Calculations on outward N diffusion at Mo(100) (1.3 N atoms/nm², from its most stable site up to 2.15 Å deep to that on the surface) with rev-vdW-DF2 + harmonic transition-state theory (remark: this method missed its lab check; run without spin, though it may be magnetic) yield a log₁₀ k (T = 200 °C, k in s⁻¹) of -7.7, a log₁₀ k (T = 300 °C, k in s⁻¹) of -4.1 and a log₁₀ k (T = 400 °C, k in s⁻¹) of -1.6.
With transition-state theory on r²SCAN+rVV10, we obtain for the reaction Si-O + HCl → Si-Cl + H-O of one molecule with one Si-O bond in BSG (Si30B8O72, B:Si = 4:15) (at one 1.61 Å bond picked as typical, with the attacked Si bonded to 4 O, and the leaving O to 2 Si at an angle of 144° to the bond) (remark: not checked against measurements; the glass is a bond-switching model; may be several orders of magnitude too high; rough, as the saddle's unstable mode wasn't resolved; no tunnelling or back reaction) a common logarithm of the rate constant in s⁻¹ at T = 25 °C, given a molecule neighboring the bond of -22.1 and a base-10 logarithm of the per-bond reaction rate in s⁻¹ under equilibrium with the gas phase (p = 1 bar, T = 25 °C) of -22.5.
Calculations on the reaction Si-OH + H2S → Si-SH + H2O of one molecule with one Si-OH bond in amorphous Si36O75H6 cell representing SiO2 with one OH per six silicon atoms (at one 1.61 Å bond picked for a low transition state, with the attacked Si bonded to 4 O, and the leaving O to 1 H and 1 Si at an angle of 125° to the bond) with transition-state theory on r²SCAN+rVV10 (remark: not checked against measurements; the glass is a bond-switching model; may be several orders of magnitude too high; the highest of 2 saddles; no tunnelling or back reaction) yield a common logarithm of the rate constant in s⁻¹ at T = 25 °C, given a molecule neighboring the bond of -15.2 and a base-10 logarithm of the per-bond reaction rate in s⁻¹ under equilibrium with the gas phase (p = 1 bar, T = 25 °C) of -17.1.
Calculations on inward F diffusion at W(110) (the most weakly bound atom of an adsorbed layer of 10.5 F atoms/nm² (6 per cell), with the others left on the surface, from its most stable site on the surface to that up to 2.15 Å deep) with BEEF-vdW + harmonic transition-state theory on rescaled rev-vdW-DF2 geometries and vibrations (remark: not checked against measurements; the saddle leads to a state with another adatom moved) yield a log₁₀ k (T = 200 °C, k in s⁻¹) of -43.8, a log₁₀ k (T = 300 °C, k in s⁻¹) of -34.0 and a log₁₀ k (T = 400 °C, k in s⁻¹) of -27.1.